Ga₂InP₂As (space group #119) by PBE => mean electron mass 0.04 electron masses